Calculated properties

Task: estimate the HSE result for Be₂Hg₂STe₃ [No. 25].
Answer: calculated E_g (direct) 0.965 eV

Task: estimate the mBEEF result for IrPt₄ [No. 87].
Answer: enthalpy of formation 0.05 eV per atom

Task: estimate the r²SCAN result for ditantalum silicide [No. 140] ((110) in-plane biaxial strain of +1.2%).
Answer: average volume per atom 16.3 Å³/atom

Q: What does HSE give for B₄N₂PAs [No. 156] (at 3 gigapascals) (remark: doubtful)?
A: The calculated band-gap energy is 0.27 eV.